First-principles data

Sc-Ni-Cu compound Sc4Ni3Cu [P4/mmm] by DFT-r2SCAN -> ρ × λ (worst axis) 17.0 ×10⁻¹⁶ Ω m²
Hf4Co4Ge7 (hafnium cobalt germanide) [I4/mmm] by DFT-r2SCAN -> ρ × λ (worst axis) 42.0 ×10⁻¹⁶ Ω m²
La-Pd-In compound La4PdIn3 [P4/mmm] by DFT-r2SCAN -> ρ × λ (worst axis) 30.2 ×10⁻¹⁶ Ω m²
Ba-Zn-Ga compound BaZn6Ga12 [R-3m] by DFT-r2SCAN -> ρ × λ (worst axis) 16.1 ×10⁻¹⁶ Ω m²
Hf-Al-Bi compound Hf6AlBi2 [P-62m] by DFT-r2SCAN -> ρ × λ (worst axis) 215 ×10⁻¹⁶ Ω m²
Mg-In-Bi compound Mg9InBi2 [P4/mmm] by DFT-r2SCAN -> ρ × λ (worst axis) 18.9 ×10⁻¹⁶ Ω m²
Mn-Pd compound Mn3Pd5 [Cmmm] by DFT-r2SCAN -> ρ × λ (worst axis) 17.1 ×10⁻¹⁶ Ω m², spin polarization P of the electric current 14 %
PaPdSi (protactinium palladium silicide) [P3m1] by DFT-r2SCAN -> ρ × λ (worst axis) 29.5 ×10⁻¹⁶ Ω m²
Ca-Rh-Al compound Ca2Rh3Al9 [C2/c] by DFT-r2SCAN -> ρ × λ (worst axis) 46.7 ×10⁻¹⁶ Ω m²
Hf-Fe-Co compound Hf4FeCo3 [I4/mmm] by DFT-r2SCAN -> ρ × λ (worst axis) 15.9 ×10⁻¹⁶ Ω m², spin polarization P of the electric current 64 %
Mg-Rh-Cu compound Mg3RhCu [Cmcm] by DFT-r2SCAN -> ρ × λ (worst axis) 19.5 ×10⁻¹⁶ Ω m²
SrNiHfS3 (strontium nickel hafnium sulfide) [P2_1/m] by DFT-r2SCAN -> ρ × λ (worst axis) 307 ×10⁻¹⁶ Ω m², spin polarization P of the electric current 11 %
LaCu4Ge2 (lanthanum copper germanide) [Cmmm] by DFT-r2SCAN -> ρ × λ (worst axis) 14.8 ×10⁻¹⁶ Ω m²
BaYTe2 (barium yttrium telluride) [R-3m] by r²SCAN+rVV10 -> ρ × λ (worst axis) 26.2 ×10⁻¹⁶ Ω m²
SrPd4P2 (strontium palladium phosphide) [Cmmm] by DFT-r2SCAN -> ρ × λ (worst axis) 19.1 ×10⁻¹⁶ Ω m²
Ti-Ru-Pd compound Ti5Ru4Pd [P4/mmm] by DFT-r2SCAN -> ρ × λ (worst axis) 18.4 ×10⁻¹⁶ Ω m²
SrMgAg [P-62m] by DFT-r2SCAN -> ρ × λ (worst axis) 20.2 ×10⁻¹⁶ Ω m²
Hf-Pd-Al compound Hf4Pd15Al [P4/mmm] by DFT-r2SCAN -> ρ × λ (worst axis) 93.6 ×10⁻¹⁶ Ω m²
Ca-Au-Bi compound CaAuBi2 [I4/mmm] by r²SCAN+rVV10 -> ρ × λ (worst axis) 22.0 ×10⁻¹⁶ Ω m²
Mg-Pt-Au-Ga compound Mg3Pt2AuGa3 [P-62m] by DFT-r2SCAN -> ρ × λ (worst axis) 15.4 ×10⁻¹⁶ Ω m²
SrPd2AsH [Cmcm] by DFT-r2SCAN -> ρ × λ (worst axis) 36.3 ×10⁻¹⁶ Ω m²
Nb2Ni2Zn [P4/mbm] by DFT-r2SCAN -> ρ × λ (worst axis) 13.4 ×10⁻¹⁶ Ω m²
La2Zr3Zn2 [R3m] by DFT-r2SCAN -> ρ × λ (worst axis) 86.8 ×10⁻¹⁶ Ω m²
PrCuSb2 [P4/nmm] by DFT-r2SCAN -> ρ × λ (worst axis) 92.8 ×10⁻¹⁶ Ω m²